Simulation summary

SrPa2N4 (Cmcm) by r2SCAN => EFG V$_{zz}$ (Sr) 2.27 ×10²¹ V/m², Sr quadrupolar asymmetry parameter η$_Q$ 0.48, Sr quadrupolar coupling constant C$_Q$ (absolute value) 16.8 MHz, max. NQR freq. (Sr) 2.74 MHz, EFG V$_{zz}$ (Pa) 47.2 ×10²¹ V/m², Pa quadrupolar asymmetry parameter η$_Q$ 0.33